Calculated properties

Crystal; Symmetry; System; Theory; Remark; Result
Ag5AuZn6; C2/m; -; PET-MAD-S 1.6 (machine-learned potential); doubtful; bulk modulus B0 93 GPa
BaLi3O12Ta4; Im-3; neutral vacant Li site (Va_Li), 40-atom supercell, elemental reference states; vdW-DF-cx; doubtful: it includes the strain energy of another functional's geometry; formation energy E_f 1.96 eV
IrSrZn2; P6_3/mmc; -; GGA-PBEsol; -; E_f -0.24 eV atom⁻¹
Cu2SeSnTe3Zn; Cm; (010) surface, thickness t = 8.5 Å; LDA; -; ionization energy 4.78 eV